- α-cristobalite SiO2(101) surface with 4.9 single silanol groups per nm², C atom (in C4H11N2, which has no bond to the surface; bonded to 2 N and C) of reacted N,N'-dimethylacetamidine (turned into C4H11N2 (with H from the slab, with no bond to the surface)), coverage 0.61 per nm²: r2SCAN on r2SCAN+rVV10 geometries (remark: other products may be lower) Bader charge on C in the ground state 1.26 e